compound  functional  remark  segregation energy referenced to the solute's lowest-energy site in bulk Au (negative values favor segregation) [eV]
O grain boundary diffusion along the Σ9 (221)[1-10] symmetric tilt boundary in fcc Au  r2SCAN meta-GGA  this method missed its lab check  -0.38